Calculated properties

Compound & Symmetry & Case & Theory & Remark & Isotropic ²⁹Si hyperfine parameter A$_{iso}$ [MHz] & Axial component b of the ²⁹Si hyperfine tensor (A∥ = a + 2b) [MHz] \\
\hline
diamond cubic silicon & Fd$\bar{3}$m & complex of vanadium in an interstitial position and a substitutional Au dopant, charge 0, spin 1, about C3v symmetry, nucleus: Si with 4 Si at 2.35 to 2.36 Å, 8.22 Å from the atom with the most spin, mean of 3 alike & DD-PBE0 on HSE06 geometries & the isotropic part lacks core polarization & 4.36 & 0.96 \\